Simulation summary

r2SCAN predicts that manganese diboride (MnB₂) [No. 166] has a magnetic moment per atom of 0.00 μB per atom. As measured, MnB2 (P6/mmm) has a saturation moment per atom of 0.19 μB (per Mn atom, corrected for Mn3B4 impurity).
r2SCAN predicts that AcAg3(PO4)3 [Fm-3c] has a magnetic moment per atom of 0.00 μB per atom.
r2SCAN+U predicts that lithium chromate(V) (Li₃CrO₄) [No. 121] has a magnetic moment per atom of 0.12 μB per atom.
r2SCAN predicts that LuMn₂Rh₄Sn [No. 123] has a magnetic moment per atom of 1.19 μB per atom.